Simulation summary

bare NiAl(110) surface, B atom (in B2H5; bonded to 3 H and B, and to Ni and Al of the surface) of reacted B2H6 (split into B2H5 (on Al and Ni) and H (on Ni)), surface coverage 1.08 nm⁻² by r2SCAN on r2SCAN+rVV10 geometries (remark: other products may be lower) → Bader charge of B (ground state) 1.13 e, Bader charge of B (with the core hole, counting its charge) -0.62 e, adsorbate's gain of Bader electrons with the core hole (which overstates the charge transfer) 0.89
BN (F-43m), Ti on B's site, charge +1, atom: B with 4 N at 1.53 to 1.57 Å, 2.6 Å from the defect by r2SCAN meta-GGA → Bader charge of B (ground state) 2.20 e, change in the Bader charge of B (from the perfect crystal) 0.01 e
clean (0001) surface of ruthenium, B atom (in BCl2; bonded to 2 Cl, and to 3 Ru of the surface) of reacted BCl3 (split into BCl2 (on Ru) and Cl (on Ru)), surface coverage 0.99 nm⁻² by r2SCAN on r2SCAN+rVV10 geometries (remark: other products may be lower) → Bader charge of B (ground state) 0.90 e, Bader charge of B (with the core hole, counting its charge) -0.13 e, adsorbate's gain of Bader electrons with the core hole (which overstates the charge transfer) 1.29